DFT results

With DFT (PBEsol), we obtain for carbon at the [1-10] tilt Σ11 (332) symmetric coincidence-site-lattice grain boundary in FCC Cu (one segregated atom for every 1.20 nm² of boundary) (remark: the same calculation in r2SCAN missed its lab check) a solute binding energy at the most stable site relative to an interstitial site in bulk Cu, negative if bound of -0.96 eV.